Computed values

formula & system & theory & remark & result \\
\hline
I atom transfer from adsorbed SiI2N(CH3)2 to the Si-terminated TaSi2(10-12) surface, leaving SiIN(CH3)2* & - & r2SCAN+rVV10//rev-vdW-DF2 & not checked against measurements; the surface itself rearranges & reaction energy with each species adsorbed separately -0.75 eV \\
amorphous Ta2O5 with 4.7 OH per nm² & reaction O-H* + Ru(EtCp)(NC4H4) → O-Ru(NC4H4)* + EtCpH (Ru(EtCp)(NC4H4) = (ethylcyclopentadienyl)(pyrrolyl)ruthenium), 1.27 nm² cell & HSE06-D3(BJ)//r2SCAN+rVV10 & not checked against measurements; one patch of a glass that a learned potential made; the slab has a lower form & reaction energy to the adsorbed products, relative to the separated reactants -0.33 eV; reaction energy between isolated reactants and isolated products 1.16 eV; E_des of the gaseous product 1.49 eV \\
the reaction CHCHCHCHCH* → CHCHCHCCH* + H* on Ni/Si-terminated NiSi(010) (axes b < a < c) & - & RPBE//rev-vdW-DF2 & not checked against measurements; the surface itself rearranges & reaction energy with each species adsorbed separately 0.02 eV \\
transformation of surface-bound Mo(NH)Cl2 into surface-bound Mo(HCl)NCl on the Mo/N-terminated (001) facet of β-phase Mo2N & - & rev-vdW-DF2 & this method puts whole depositions too far uphill & reaction energy with each species adsorbed separately 1.81 eV \\
a-SiO2 with a surface OH coverage of 4.1 per nm² & reaction Mo(MeCp)(CO)2(NO) → Mo(MeCp)(CO)(NO)* + CO (Mo(MeCp)(CO)2(NO) = dicarbonyl(methylcyclopentadienyl)(nitrosyl)molybdenum), surface cell area 1.45 nm² & optB88-vdW//r2SCAN+rVV10 & not checked against measurements; one patch of a glass that a learned potential made; the slab has a lower form & reaction energy to the adsorbed products, relative to the separated reactants 0.44 eV; reaction energy between isolated reactants and isolated products 0.62 eV; E_des of the gaseous product 0.18 eV \\
splitting of chemisorbed SiCl2F2 into adsorbed SiCl2F and a fluorine adatom on Si-terminated WSi2(112) with the tetragonal structure & - & optB88-vdW//rev-vdW-DF2 & not checked against measurements & reaction energy with each species adsorbed separately -1.19 eV \\
Ru (0001), bare & reaction RuCp2 → C10H9Ru* + H* (by C-H scission; RuCp2 = bis(cyclopentadienyl)ruthenium) at a full inhibitor layer of 3-hexyne (bound by hexyne → C6H9* + ½ H2; 3.2 per nm²), surface cell area 1.57 nm² & rev-vdW-DF2//r2SCAN+rVV10 & not checked against measurements; the inhibitors move aside, over an unknown barrier & reaction energy to the adsorbed products, relative to the separated reactants 1.79 eV \\
loss of one H atom from adsorbed NH3 to the Mo(110) surface, leaving NH2* and H*, at a bromine precoverage of 3.6 atoms per nm² & supercell area of 1.12 nm² & optB88-vdW//rev-vdW-DF2 & not checked against measurements & reaction energy with each species adsorbed separately -0.77 eV \\
reaction SiH3SiH2SiH2* → SiH3SiH2* + SiH2* on Si/Ti-terminated C54-TiSi2(131) (axes a < b < c) & - & optB88-vdW//rev-vdW-DF2 & not checked against measurements; a bond is so stretched that an adsorbate may be little more than its pieces; an adsorbate has partly split & reaction energy with each species adsorbed separately -0.72 eV \\
CH3C(C)OH* dissociation to CH3C(C)O* + H* at the (111) surface of iridium & - & r2SCAN+rVV10//rev-vdW-DF2 & not checked against measurements & reaction energy with each species adsorbed separately 0.20 eV \\
C2H5* + O* -> C2H4* + OH* on Rh (111) & - & optB88-vdW//rev-vdW-DF2 & not checked against measurements & reaction energy with each species adsorbed separately -0.02 eV \\
a-Al2O3 with a surface OH coverage of 7.2 per nm² & reaction O-H* + BuCN → O-(BuCN·H)* (BuCN = pentanenitrile), surface cell area 1.11 nm² & r2SCAN+rVV10 & not checked against measurements; one patch of a glass that a learned potential made; the slab has a lower form & reaction energy to the adsorbed products, relative to the separated reactants -0.70 eV \\
reaction Ta(N(CH3)2)2* → Ta(CH3NCH2)(N(CH3)2)* + H* on N-terminated ε-TaN(10-11) & - & rev-vdW-DF2 & this method puts whole depositions too far uphill & reaction energy with each species adsorbed separately -0.95 eV \\
a-TiO2 with a surface OH coverage of 4.1 per nm² & reaction [C4H9S]* + MoO2Cl2 → Cl* + [C4H9S]MoO2Cl at a full inhibitor layer of butanethiol (bound by BuSH + OH* → C4H9S* + H2O; 2.7 per nm²), less one molecule per cell,, surface cell area 1.46 nm² & HSE06-D3(BJ)//r2SCAN+rVV10 & not checked against measurements; one patch of a glass that a learned potential made & reaction energy between isolated reactants and isolated products 0.06 eV \\
adsorbate-free 2×1-reconstructed Si(001) surface in a 4-dimer simulation cell & reaction SiH2Cl2(g) → SiH2Cl* + Cl* (dissociative adsorption; the two halves go to facing atoms of two dimer rows) at whichever two nearby dimer atoms give the lowest path (bare Si and bare Si), 1.18 nm² supercell & rev-vdW-DF2//r2SCAN+rVV10 & not checked against measurements; a state with two lone dangling bonds may have a lower, spin-polarized form; its electronic state is in doubt & energy change on going from the separated reactants to the product -1.71 eV \\
dissociation of adsorbed C2H5 into adsorbed CH3CH and an adsorbed H atom on Si-terminated MnP-type RhSi(011) (axes b < a < c) & - & RPBE//rev-vdW-DF2 & not checked against measurements & reaction energy with each species adsorbed separately 0.85 eV \\
the reaction SiCH3* + H* → CH4* + Si* on Si-terminated Mo3Si(110) & - & optB88-vdW//rev-vdW-DF2 & not checked against measurements & reaction energy with each species adsorbed separately -0.14 eV \\
amorphous SiCN:H with a hydrogen content of 39 at.% (simulation cell Si36N22C28H54) & reaction Si-H + HCl → Si-Cl + H2 of one molecule with one Si-H bond, at one Si–H bond of length 1.5 Å chosen for a low saddle-point energy, with nearest neighbours 1 H, 2 N and 1 C for the attacked atom and 1 Si for the leaving atom & rev-vdW-DF2 on r2SCAN+rVV10 geometries & the same calculation in r2SCAN+rVV10 missed its lab check on reaction energies; the glass is a bond-switching model & reaction energy E_rxn (w.r.t. the isolated molecule and bare glass, by-product outgassed, negative if downhill) -0.82 eV \\
Cu (111), bare & reaction C4H10N* + H2O → BuNH2 + OH* at a full inhibitor layer of butylamine (bound by BuNH2 → C4H10N* + ½ H2; 6.1 per nm²), surface cell area 1.48 nm² & optB88-vdW//r2SCAN+rVV10 & r2SCAN+rVV10 missed its lab check on layers' densities and losses & reaction energy to the adsorbed products, relative to the separated reactants -0.32 eV; reaction energy between isolated reactants and isolated products 0.50 eV; E_des of the gaseous product 0.82 eV \\
decomposition of adsorbed Ti(NH3)F3 to adsorbed TiF3 and adsorbed NH3 on N/Ti-terminated TiN(100) & - & rev-vdW-DF2 & this method puts whole depositions too far uphill & reaction energy with each species adsorbed separately 0.35 eV \\
clean GaAs (110) facet & reaction Bi (adatom) + As (top layer) → Bi (top layer) + As (adatom) (an adatom's exchange into the top layer), 1.35 nm² supercell & r2SCAN+rVV10 & not checked against measurements & energy of reaction 0.84 eV \\
otherwise H-covered Si(001) with a (2×1) reconstruction & reaction Ge2H6(g) → GeH3* + GeH3* (dissociative adsorption; GeH3 goes to the Si atom and GeH3 to the P atom) at the two atoms of one dimer (bare Si and bare P), 2.36 nm² supercell & HSE06-D3(BJ)//r2SCAN+rVV10 & not checked against measurements; its electronic state is in doubt & energy change on going from the separated reactants to the product -1.08 eV \\
H atom transfer from adsorbed NH3 to the Si-terminated CoSi2(111) surface, leaving NH2* & - & RPBE//rev-vdW-DF2 & not checked against measurements & reaction energy with each species adsorbed separately -0.21 eV \\
Co (0001), bare & reaction Zr(NMe2)4 → Zr(NMe2)3* + NMe2* (Zr(NMe2)4 = tetrakis(dimethylamido)zirconium), surface cell area 0.84 nm² & rev-vdW-DF2//r2SCAN+rVV10 & not checked against measurements & reaction energy to the adsorbed products, relative to the separated reactants -2.14 eV \\
reaction Pt(MeCp)(CH3)2* → Pt(MeCp)(CH3)* + CH3* on Pt(111) & - & r2SCAN+rVV10//rev-vdW-DF2 & this method puts whole depositions too far uphill & reaction energy with each species adsorbed separately -0.35 eV \\
non-crystalline HfO2 with 6.7 OH nm⁻², on which O-H* + MoO2Cl2 → O-MoO2Cl* + HCl has taken place & reaction MoO2Cl* + H2 → MoHOCl(OH)*, surface cell area 1.19 nm² & optB88-vdW//r2SCAN+rVV10 & not checked against measurements; one patch of a glass that a learned potential made & reaction energy to the adsorbed products, relative to the separated reactants 0.39 eV \\
reaction Zr(N(CH3)2)2* → Zr(N(CH3)2)* + N(CH3)2* on Si-terminated ZrSi2(021) (axes c < a < b) & - & r2SCAN+rVV10//rev-vdW-DF2 & this method puts whole depositions too far uphill & reaction energy with each species adsorbed separately -0.46 eV \\
hydrogenated amorphous silicon nitride (SiN:H) with 20% H (modelled as Si44N62H26) & reaction Si-H + NH3 → Si-NH2 + H2 of one molecule with one Si-H bond, at one 1.48 Å bond picked for a low transition state, with the attacked Si bonded to H at 1.48, N at 1.78, N at 1.81 and N at 1.82 Å, and the leaving H to 1 Si & r2SCAN on r2SCAN+rVV10 geometries & the same calculation in r2SCAN+rVV10 missed its lab check on reaction energies; the glass is a bond-switching model & reaction energy E_rxn (w.r.t. the isolated molecule and bare glass, by-product outgassed, negative if downhill) -0.76 eV \\
reaction Ti(C2H4)Br3* → TiBr3* + C2H4* on Al-terminated γ-TiAl(110) & - & rev-vdW-DF2 & this method puts whole depositions too far uphill & reaction energy with each species adsorbed separately 0.45 eV \\
hydroxylated m-ZrO2(-111) surface (4.5 bridging OH/nm²) & reaction [C6H5N]H* + HfCl4 → [C6H5N]HfCl3* + HCl at a full inhibitor layer of aniline (bound by aniline + OH* → C6H6N* + H2O; 2.3 per nm²), less one molecule per cell,, surface cell area 1.33 nm² & HSE06-D3(BJ)//r2SCAN+rVV10 & not checked against measurements & reaction energy between isolated reactants and isolated products -1.73 eV \\
CH3C(C)NCHC* + O* -> CH2C(C)NCHC* + OH* on Ni (111) & - & r2SCAN+rVV10//rev-vdW-DF2 & not checked against measurements & reaction energy with each species adsorbed separately 0.59 eV \\
amorphous SiCN:H with a hydrogen content of 21 at.% (simulation cell Si46N32C26H28) & reaction Si-N + HF → Si-F + H-N of one molecule with one Si-N bond, one site chosen for a low TS energy: bond length 1.77 Å, Si under attack bound to 1 H and 3 N, departing N bound to 3 Si at 113° and 116° from the bond & r2SCAN on r2SCAN+rVV10 geometries & the same calculation in r2SCAN+rVV10 missed its lab check on reaction energies; the glass is a bond-switching model; this glass's gap and easiest reactions may be those of defects & E(product) − E(empty glass) − E(free molecule) -1.24 eV \\